Crystal	System	Functional	Remark	Result
hydroxylated monoclinic HfO2(-111), with 2.3 terminal OH and 2.3 bridging OH per nm²	reaction Ru(tmm)(CO)3 → RuC7H6O3* (in which the surface's O-H bond parts; Ru(tmm)(CO)3 = tricarbonyl(trimethylenemethane)ruthenium) at a full inhibitor layer of (dimethylamino)trimethylsilane (bound by SiMe3(NMe2) + H* → SiC3H9* + C2H7N; 3.1 per nm²), 1.31 nm² cell, gas at 10 Pa	transition-state theory on rev-vdW-DF2//r2SCAN+rVV10	not checked against measurements; a higher saddle may lie on the way; with estimated vibrations	Arrhenius E<sub>a</sub> of the reaction from the adsorbed state at 250 °C 3.64 eV; lg(k/s⁻¹) for the reaction starting from the adsorbed state, 250 °C -23.7; log10(forward TOF / s⁻¹) at 250 °C, without the back reaction -34.7
bare Cu(111)	bis(cyclopentadienyl)dimethylhafnium adsorbed on a full inhibitor layer of butanethiol (bound by BuSH → C4H9S* + ½ H2; 6.1 per nm²), less one molecule per cell,, 1.48 nm² cell	transition-state theory on r2SCAN+rVV10	not checked against measurements; with estimated vibrations	Arrhenius E<sub>des</sub> for intact molecular desorption at 250 °C 0.52 eV; lg(A/s⁻¹) for desorption of the undissociated molecule, T = 250 °C 17.8; log10 of the molecular desorption rate constant in s⁻¹ at 150 °C 11.6; log10 of the molecular desorption rate constant in s⁻¹ at 250 °C 12.8
bare W(110) surface	MoF6 adsorbed on a full inhibitor layer of butanal (bound by butanal → C4H7O* + ½ H2; 4.0 per nm²), less one molecule per cell,, supercell area of 1.48 nm²	r2SCAN+rVV10	-	shortest fluorine–tungsten distance, from the molecule to the surface 1.98 Å; precursor Mo height above the top non-hydrogen atom of the undisturbed layer -1.4 Å; net charge of the adsorbed molecule by Bader charge analysis -1.48 e
bare Ru(0001)	reaction Ru(tmm)(CO)3 → Ru(tmm)(CO)2* + CO* (Ru(tmm)(CO)3 = tricarbonyl(trimethylenemethane)ruthenium) at a full inhibitor layer of 1,2-ethanedithiol (bound by ethanedithiol → C2H5S2* + ½ H2; 3.2 per nm²), less one molecule per cell,, 1.57 nm² cell	r2SCAN+rVV10	an unconfirmed saddle; other bonds change too	shorter of the two reacting Ru-C distances at the TS 2.06 Å; longer of the two reacting Ru-C distances at the TS 3.36 Å; d(Ru–Ru) of the reacting atoms at the TS 3.34 Å
a-Al<sub>2</sub>O<sub>3</sub> with a surface OH coverage of 7.2 per nm²	reaction O-H* + SiMe2Cl2 → O-SiMe2Cl* + HCl (SiMe2Cl2 = dichlorodimethylsilane), supercell area of 1.11 nm²	optB88-vdW//r2SCAN+rVV10	r2SCAN+rVV10 missed its lab check on barriers; a lower path may exist; an adduct forms first, over the path's highest saddle; one patch of a glass that a learned potential made; the slab has a lower form	transition-state energy (relative to the separated reactants, after an earlier step) -0.97 eV; transition-state energy of an earlier step on adsorption (relative to the separated reactants) -0.34 eV
Cl-terminated α-cristobalite SiO<sub>2</sub>(101) (4.9 Cl/nm²)	tetrakis(ethylmethylamido)hafnium adsorbed, supercell area of 1.63 nm²	rev-vdW-DF2//r2SCAN+rVV10	not checked against measurements	energy change on adsorption of the intact molecule (negative if bound) -0.64 eV
clean (100)-oriented TiN surface	reaction C6H5S* + H2 → PhSH + H* at a full inhibitor layer of benzenethiol (bound by PhSH → C6H5S* + ½ H2; 2.8 per nm²), lateral cell area 1.78 nm², under 10 Pa of gas	transition-state theory on optB88-vdW//r2SCAN+rVV10	r2SCAN+rVV10 missed its lab check on layers' densities and losses	Arrhenius E<sub>a</sub> of the reaction from the adsorbed state at 250 °C 0.91 eV; lg(k/s⁻¹) for the reaction starting from the adsorbed state, 250 °C 3.9; log10 of the reverse rate constant in s⁻¹ at 250 °C 12.3; log10 of the reaction probability per impingement at T = 250 °C -19.3
Si(110) covered by a monolayer of hydrogen (one atom bound to each uppermost Si)	reaction Si-H* + RuCp2 → Si-Ru(C5H5)* + CpH (RuCp2 = bis(cyclopentadienyl)ruthenium), supercell area of 1.25 nm²	optB88-vdW//r2SCAN+rVV10	r2SCAN+rVV10 missed its lab check on barriers	E<sub>a</sub> from the adsorbed state 2.23 eV; saddle-point energy relative to the isolated reactants 1.68 eV
bare Mo(110) surface	reaction C3H4F3S* → C3H4F3* + S* at a full inhibitor layer of CF3C2H4SH (bound by CF3C2H4SH → C3H4SF3* + ½ H2; 5.9 per nm²), supercell area of 1.54 nm²	RPBE//r2SCAN+rVV10	r2SCAN+rVV10 missed its lab check on layers' densities and losses; the products may lie far above their lowest places	energy of reaction to the adsorbed products 0.38 eV
amorphous WO<sub>3</sub> surface bearing 4.1 OH groups per square nanometer, a model of the native oxide on W metal	reaction [C4H9O3P]H* + Hf(NMe2)4 → [C4H9O3P]Hf(NMe2)3* + HNMe2 (Hf(NMe2)4 = tetrakis(dimethylamido)hafnium) at a full inhibitor layer of butylphosphonic acid (bound by BuPO3H2 + OH* → PC4H10O3* + H2O; 1.4 per nm²), supercell area of 1.46 nm²	optB88-vdW//r2SCAN+rVV10	not checked against measurements; may be too low, as electrons probably enter the slab's coarsely sampled conduction band; one patch of a glass that a learned potential made	energy change of reaction from isolated reactants to adsorbed products -2.43 eV; energy of the separated products relative to the separated reactants -1.69 eV
Cu2O(100) with 5.6 bridging OH per nm² (a model of copper's native oxide), carrying the product of Ru(cymene)(chd) → C16H21Ru* + H* (by C-H scission, and then H2O leaves to the gas, taking the surface's OH with it)	H2 adsorbed, 1.43 nm² cell, gas at 10 Pa	transition-state theory on optB88-vdW//r2SCAN+rVV10	not checked against measurements; the precursor's own reaction is doubtful	log10(θ) at adsorption-desorption equilibrium for the intact molecule, 250 °C, reactions ignored -8.0
OH-terminated amorphous TiO<sub>2</sub> (4.1 OH per nm²) carrying O-Ru(C<sub>5</sub>H<sub>5</sub>)* formed via O-H* + RuCp2 → O-Ru(C<sub>5</sub>H<sub>5</sub>)* + CpH	H2 adsorbed, supercell area of 1.46 nm²	r2SCAN+rVV10	not checked against measurements; includes a rearrangement of the surface; one patch of a glass that a learned potential made	energy change on adsorption of the intact molecule (negative if bound) -0.39 eV
amorphous Si3N4 with 4.3 NH2 and 4.3 NH per nm², carrying the product of RuCpEt(CO)2 → RuC9H10O2* (with new covalent bonds)	H2 adsorbed, 1.16 nm² cell, gas at 10 Pa	transition-state theory on ωB97M-V//r2SCAN+rVV10	not checked against measurements; one patch of a glass that a learned potential made; the reference surface relaxed to a lower form; the slab has a lower form	log10(θ) at adsorption-desorption equilibrium for the intact molecule, 250 °C, reactions ignored -7.6
wurtzite-type CoO(0001) surface with a bridging OH coverage of 5.7 nm⁻² (model of the native oxide of Co)	tricarbonyl(trimethylenemethane)ruthenium adsorbed on a full inhibitor layer of butanethiol (bound by BuSH + OH* → C4H9S* + H2O; 5.7 per nm²), supercell area of 1.40 nm²	r2SCAN+rVV10	-	d<sub>min</sub>(H_molecule–H_inhibitor) 2.36 Å; precursor Ru height above the top non-hydrogen atom of the undisturbed layer 3.7 Å; net charge of the adsorbed molecule by Bader charge analysis -0.01 e